When crystalline Mo3NbN4 on amorphous ZrO2 with 7 O/nm² between them is calculated with r2SCAN with HSE06 band edges (remark: a learned potential made the glass; doubtful), the hole barrier height is 2.967 eV. We ran r2SCAN with HSE06 band edges on AlCd on a-Al2O3 (remark: a learned potential made the glass; doubtful) and found that its hole barrier height is 4.688 eV.